DFT results

compound & space group & case & theory & remark & result \\
\hline
a-ZrO2 & - & one He atom, site of lowest insertion energy in one supercell, nearest atom of the unperturbed glass 2.43 Å from its center, tightest contact He–Zr 2.48 Å & PBE0-D3(BJ) on r2SCAN+rVV10 geometries & not checked against measurements; a learned potential made the glass & solution energy (from the free gas, negative if bound) 0.18 eV \\
single interstitial Na atom in a-MgAl2O4 & - & charge state q = +1, electron chemical potential at midgap, average over the cells' most stable sites & PBEsol on r2SCAN geometries & not checked against measurements; a learned potential made the glass & solution energy (against bulk Na) -1.56 eV; solution energy (against a free Na atom) -2.71 eV \\
Mo1 N1 & Pnma & Al_Mo, chemical potentials bounded by the elemental phases or spontaneous vacancy formation, competing compounds not considered & RPBE on r2SCAN geometries & not checked against measurements; the perfect host can distort, which makes this less sure & solution energy (Mo-rich, Al from bulk Al) -0.35 eV; solution energy (N-rich, Al from bulk Al) -0.79 eV \\
an extra Ca atom in amorphous Al2O3 & - & charge +2, Fermi level at mid-gap, mean over cells' lowest sites & DD-PBE0 on r2SCAN geometries & not checked against measurements; a learned potential made the glass; the glass settled further in some cells & solution energy (against a free Ca atom) -5.96 eV \\
Si32C16O48H32 model of organosilicate glass (SiCOH) in which one bridge in four is CH2 & - & one triplet O2 molecule, site of lowest insertion energy in one supercell, nearest atom of the unperturbed glass 2.69 Å from its center, tightest contact O–H 2.76 Å & rev-vdW-DF2 on r2SCAN+rVV10 geometries & not checked against measurements; the glass is a bond-switching model; the search can miss sites where the gas takes an electron or reacts & solution energy (from the free gas, negative if bound) -0.22 eV \\
Ir & Fm-3m & I–vacancy complex, I coordinated by 12 Ir, vacancy formation energy included, I from HI releasing H2 & PBEsol on rescaled r2SCAN geometries & not checked against measurements & solution energy (without zero-point energy) 4.25 eV; solution energy (with zero-point energy from r2SCAN) 4.25 eV \\
an extra Rh atom in amorphous Al2O3 & - & charge +3, Fermi level at mid-gap, mean over cells' lowest sites & HSE06 on r2SCAN geometries & not checked against measurements; a learned potential made the glass & solution energy (against a free Rh atom) -0.20 eV \\
interstitial Ir in a-SiCN:H with 39 at.% H & - & charge state 0, averaged over the lowest-energy site in each cell & r2SCAN+rVV10 on r2SCAN geometries & not checked against measurements; the glass is a bond-switching model & solution energy (against bulk Ir) 1.88 eV; solution energy (against a free Ir atom) -5.69 eV \\
single interstitial Co atom in a-Si3N4 & - & charge state q = +3, electron chemical potential at midgap, average over the cells' most stable sites & r²SCAN & not checked against measurements; a learned potential made the glass; charge or spin leaves the guest in some cells; the guest binds to a flaw of the glass in some cells; an electronic state is unsure & solution energy (against bulk Co) 4.89 eV; solution energy (against a free Co atom) 0.26 eV \\
densified a-SiO2 & - & one NH3 molecule, site of lowest insertion energy in one supercell, nearest atom of the unperturbed glass 1.84 Å from its center, tightest contact H–O 1.84 Å & rev-vdW-DF2 on r2SCAN+rVV10 geometries & not checked against measurements; the glass is a bond-switching model & solution energy (from the free gas, negative if bound) -0.44 eV \\
added Tl atom in organosilicate glass (SiCOH), methyl-to-silicon ratio 2:3 & - & charge state q = +1, electron chemical potential at midgap, average over the cells' most stable sites & PBEsol on r2SCAN geometries & not checked against measurements; the glass is a bond-switching model & solution energy (against bulk Tl) 0.51 eV; solution energy (against a free Tl atom) -1.88 eV \\
single interstitial Au atom in a-Ni50Zr50 & - & relaxation started from the biggest holes in the network, averaged over sites & RPBE on r2SCAN geometries & not checked against measurements; a learned potential made the glass & solution energy (against bulk Au) -0.52 eV \\